{"formula": "ZrPt2S2Se4", "sg": "Cm, monoclinic", "xc": "r2SCAN+rVV10", "remark": "doubtful", "hole effective mass m_h* harmonically averaged over directions [m0]": 1.196}
{"formula": "AgBC4N4", "sg": "P-43m, cubic", "case": "lutetium-on-silver substitution (Lu(Ag)), 1 of 4 replaced", "xc": "PBEsol", "net spin magnetization integrated over the cell [μB]": 2}
{"formula": "Ba6Mg2In", "sg": "Fmmm", "case": "(100) surface, 12.1 Å film", "xc": "HSE06", "density of states within about 0.2 eV of the Fermi energy [states/eV per atom]": 0.880}
{"formula": "MnPd10", "sg": "C2/m", "case": "(001) surface, 11.8 Å film", "xc": "r2SCAN", "magnetization M [μB/atom]": 0.71}
{"formula": "lanthanum uranium arsenide (LaUAs2)", "sg": "P4/mmm, tetragonal", "case": "(110)-oriented surface, 8.8 Å thick film", "xc": "HSE06", "calculated bandgap energy [eV]": 0.00}
{"formula": "Ti2O3", "sg": "Immm", "case": "Zr substituting for Ti, 7.14% Zr", "xc": "LDA", "density of states within about 0.4 eV of the Fermi energy [states/eV per atom]": 0.444}
{"formula": "lead cadmium tin selenide (Pb4Cd3SnSe8)", "sg": "Pm, monoclinic", "case": "neutral selenium vacancy defect (Vac(Se)) (site 5 of 8), 32-atom host supercell, chemical potentials taken from the elemental phases", "xc": "r2SCAN+rVV10", "remark": "doubtful: it includes the strain energy of another functional's geometry", "formation energy E_f [eV]": 2.25}
{"formula": "Ga2NP", "sg": "Cm, monoclinic", "case": "(010)-oriented surface, 3.5 Å thick film", "xc": "LDA", "EA [eV]": 3.23}
{"formula": "D022 NbAl3", "sg": "I4/mmm, tetragonal", "case": "(100)-oriented surface, 5.7 Å thick film", "xc": "HSE06", "work function Φ [eV]": 4.45}
{"formula": "manganese platinum germanide (Mn2PtGe)", "sg": "P4/mmm, tetragonal", "case": "silicon-on-germanium substitution (Si(Ge)), 1 of 8 replaced", "xc": "r2SCAN", "unit cell dimension a [angstrom]": 3.918, "c lattice constant [angstrom]": 3.858, "average distance from the impurity site to the 12 nearest atoms [angstrom]": 2.725, "relative change in volume per atom [%]": -0.879}
{"formula": "barium iridium gallium nitride (Ba2IrGaN)", "sg": "P4/mmm, tetragonal", "case": "oxygen-on-nitrogen substitution (O(N)), doped with 25% oxygen", "xc": "r2SCAN", "remark": "doubtful: the cells may differ in a second way, such as a distortion that only some of them made, so their differences needn't come from the stated change", "density of states within about 0.4 eV of the Fermi energy [states/eV per atom]": 0.540}
{"formula": "TeSe2", "case": "neutral tellurium vacancy defect (Vac(Te)) in a sheet, 36-atom supercell", "xc": "r2SCAN", "work function Φ [eV]": 5.82}
{"formula": "rubidium titanium fluoride (Rb2TiF5)", "sg": "P4/mmm, tetragonal", "case": "chlorine-on-fluorine substitution (Cl(F)) (2-fold site), 1 of 20 replaced", "xc": "r2SCAN", "unit cell dimension a [angstrom]": 6.323, "c lattice constant [angstrom]": 4.160, "average distance from the impurity site to the 2 nearest atoms [angstrom]": 2.369, "relative change in volume per atom [%]": 7.040}
{"formula": "CdGa4P4S", "sg": "Cm, monoclinic", "xc": "PBEsol", "atomic volume [Å³ per atom]": 20.9}
{"formula": "Si2OSe3", "sg": "C2/m, monoclinic", "xc": "HSE06+D3", "mean interatomic distance between oxygen and its 2 nearest neighbouring atoms [angstrom]": 1.683}
{"formula": "radium calcium arsenide (RaCa2As2)", "sg": "P-3m1, trigonal", "xc": "MVS", "remark": "doubtful", "hole effective mass m_h* harmonically averaged over directions [m0]": 0.820}